Calculated properties

[MACE-MPA-0 (machine-learned potential)] YTaCu2Si4 (space group P4mm), +0.8% biaxial strain in the (110) plane: volume per atom = 16.0 Å³ per atom
[SevenNet-0 (machine-learned potential)] Sc2InGaO6 (space group P-6m2, #187) (remark: without LO-TO splitting): ω_max(Γ) = 678 cm^-1